single Fe adatom at a square-microfacet (A-type) step on the Co(0001) surface by RPBE (remark: the same calculation in r2SCAN+rVV10 missed its lab check on metal adatoms) -> adsorption energy at the step's foot, from the free atom (negative if bound) -4.043 eV
wurtzite GaN (No. 186), Pd replacing Ga (Pd(Ga)), charge -1, spin 1, about Cs symmetry, nucleus: Ga with 4 N at 1.91 to 1.97 Å, 3.2 Å from the atom with the most spin, mean of 2 alike by HSE06 (remark: the isotropic part lacks core polarization) -> principal ⁶⁹Ga hyperfine value (smallest in size) -13.7 MHz, principal ⁶⁹Ga hyperfine value (middle in size) -14.3 MHz, principal ⁶⁹Ga hyperfine value (largest in size) -15.6 MHz
(10-10) facet of β-Si3N4, bare before replacement of 2 N by 3 O at 3.0 nm⁻², recoil ejection of SiO from the surface, kick along the outward normal to the group SiO as a whole with ligands that it shared with its neighbours, which has 2 Si-N, 1 Si-O and 1 O-Si bonds to the surface and whose Si lies 0.88 Å below the highest atom, 1.32 nm² cell at 0 K by r²SCAN+rVV10 on r²SCAN geometries (remark: not checked against measurements) -> frozen-atom removal energy (to take neutral SiO far away with every atom frozen) 14.06 eV
amorphous In-Ga-Zn oxide (In:Ga:Zn = 2:1:3), In atom (bonded to 5 O; 3.39 Å from the defect) at an O vacancy with one H 2.2 Å away (charge -1; as H on metal; the missing O was bonded to 1 Ga and 2 Zn; the metals nearest to the vacant site are In at 1.6 Å, In at 1.8 Å, Ga at 2.5 Å, Zn at 2.6 Å and Zn at 3.2 Å) by r2SCAN (remark: not checked against measurements; a learned potential made the glass; the structure isn't a minimum in HSE06; metals trap two of the electrons, and in HSE06 such forms are almost never as stable as charge +1; includes a lasting rearrangement of the glass; without the cell's charged background, about 0.2 eV higher per unit of positive charge; with the core hole its sign may differ) -> initial-state In 1s binding-energy shift (relative to its element's mean in the defect-free film) -0.10 eV, initial-state In 1s binding-energy shift (relative to the same atom without the defect) 0.00 eV
α-cristobalite SiO2(101) with 2.4 OSiMe3 and 2.4 OH per nm², Al atom (bonded to H and 2 C, and to O of the surface) of intact adsorbed AlHMe2, coverage 0.61 per nm² by r²SCAN ΔSCF on r²SCAN+rVV10 geometries (remark: not checked against measurements; one of several forms of this termination) -> core-level Al 2p3/2 binding-energy shift (relative to Al bonded to H and 2 C in gaseous AlHMe2) -2.27 eV, initial-state part of the Al 2p3/2 shift (relative to Al bonded to H and 2 C in gaseous AlHMe2) -1.08 eV, final-state (screening) part of the Al 2p3/2 shift (relative to Al bonded to H and 2 C in gaseous AlHMe2) -1.19 eV
decomposition of adsorbed Rh(acac)3 to adsorbed Rh(acac)2 and adsorbed acetylacetonate on the rhodium (111) surface precovered with 23.5 boron atoms per square nanometer, 1.57 nm² cell, acac: acetylacetonate by rev-vdW-DF2 (remark: this method missed its lab check on clean surfaces' barriers; the surface itself rearranges; the layer has a lower arrangement that the search missed; the search may have missed a lower arrangement of the layer; DFT didn't follow the whole path) -> activation barrier from the adsorbed reactant 0.94 eV
zinc-blende GaSb (F-43m), Ga on Sb's site next to interstitial H, in its lowest form at each charge by HSE06 (remark: not checked against measurements) -> relaxation volume (charge -1, Fermi level at the valence band top) 2.9 Å³, relaxation volume (charge -1, Fermi level at the conduction band bottom) -21.5 Å³, slope of the formation energy with tensile biaxial strain in the (001) plane (charge -1, Fermi level at the valence band top) -11 meV/%, slope of the formation energy with tensile strain under uniaxial stress along [110] (charge -1, Fermi level at the valence band top, minimum over orientations) -12 meV/%, slope of the formation energy with tensile strain under uniaxial stress along [110] (charge -1, Fermi level at the valence band top, maximum over orientations) 1 meV/%
adsorbate-free Pt (111) facet, adsorbed product of the step WF6 → WF5* + F*, coverage 0.94 per nm² by r²SCAN on r²SCAN+rVV10 geometries (remark: the program warned about the relaxation's electronic state; the product may have lower forms) -> work function with the adsorbate 6.75 eV
HfZrO4 (No. 7), Ga–Ta complex (Ga(Hf)–Ta(Hf)), polar orthorhombic phase, Hf and Zr in alternate (001) planes, charge -1, spin 1/2, about C1 symmetry, nucleus: Hf with 7 O at 2.04 to 2.26 Å, 3.77 Å from the atom with the most spin by HSE06 -> net spin on the atom (in its Voronoi cell) 0.005 electrons, net d spin on the atom (in its PAW sphere) 0.004 electrons
reaction of WH(O)F3 with H2 to form WH2(O)F2 and HF in the gas phase by transition-state theory with Eckart tunneling on CCSD(T)//ωB97X-D3(BJ) (ωB97X-V for some structures) (remark: the same calculation in ωB97M-V missed its lab check on rates; its basis overbinds saddles with such heavy atoms, so the barrier is probably too low) -> log10 of the rate constant in cm³ molecule⁻¹ s⁻¹ (100 °C, high-pressure limit) -33.3, log10 of the rate constant in cm³ molecule⁻¹ s⁻¹ (200 °C, high-pressure limit) -28.8, log10 of the rate constant in cm³ molecule⁻¹ s⁻¹ (300 °C, high-pressure limit) -25.9, log10 of the rate constant in cm³ molecule⁻¹ s⁻¹ (400 °C, high-pressure limit) -23.8
Sn replacing Ga, with added F, close to the interface of the a-SiO2/a-InGaZnO4 heterostructure, model no. 2, 6.3 Å into the amorphous InGaZnO4 from interface 1 by HSE06 (remark: one site in one model; includes a wider rearrangement of the stack; not checked against measurements) -> binding energy (positive if bound) relative to interstitial F 7.0 Å into the amorphous InGaZnO4 (Fermi level at the VBM of amorphous InGaZnO4) 0.69 eV
titanium-doped Hf0.5Zr0.5O2 in the polar Pca2_1 phase, Ti on 12.5% of cation sites, (111) film at -2% biaxial strain, one quasi-random Hf14Zr14Ti4O64 cell, lowest unconstrained path found for polarization reversal in 32 formula units by PBEsol (remark: not checked against measurements) -> switching barrier 19.2 meV per formula unit